r2SCAN+rVV10 gives YbICl2 (C2/m, monoclinic) a sizes of spin moments (with spin-orbit coupling, Yb) of 0.62 μB. r2SCAN gives Ta6VW5 (Immm) a sizes of spin moments (with spin-orbit coupling, V) of 1.55 μB. r2SCAN predicts that K3NaPu2O9 (P-3m1, trigonal) has a sizes of spin moments (with spin-orbit coupling, Pu) of 1.10 μB. r2SCAN+rVV10 predicts that Ba4AuGa (P4/mmm, tetragonal) has a sizes of spin moments (with spin-orbit coupling, Ga) of 0.19 μB and a net spin moment (with spin-orbit coupling) of 1.03 μB per formula unit. r2SCAN gives CePaN2Se (I4mm, tetragonal) a sizes of spin moments (with spin-orbit coupling, Ce) of 0.73 μB and a net spin moment (with spin-orbit coupling) of 0.96 μB per formula unit. r2SCAN gives ZrTaRu2 (Fm-3m) a sizes of spin moments (with spin-orbit coupling, Ru) of 0.20 μB and a net spin moment (with spin-orbit coupling) of 0.31 μB per formula unit. r2SCAN gives Y2NpO6 (Immm, orthorhombic) a sizes of spin moments (with spin-orbit coupling, Np) of 0.99 μB and a net spin moment (with spin-orbit coupling) of 0.96 μB per formula unit. r2SCAN+U predicts that Rb4CaPu3O8 (R-3m, rhombohedral) has a sizes of spin moments (with spin-orbit coupling, Pu) of 3.99 μB and a net spin moment (with spin-orbit coupling) of 13.55 μB per formula unit.